Simulation summary

## SiGe in P-4m2, +0.5% biaxial strain in the (100) plane
PET-OMat-S (machine-learned potential) results
volume: 22.1 Å³ per atom

## Ta₂Se₃ in #11, +1.5% biaxial strain in the (100) plane
AM05 results
density of states within about 0.2 eV of the Fermi level: 0.458 states/eV per atom